DFT results

r2SCAN+rVV10 run on GeS2 (R-3m), (02-21) surface (remark: perhaps lowered by a distortion) finished: surface energy σ = 0.3 J m-2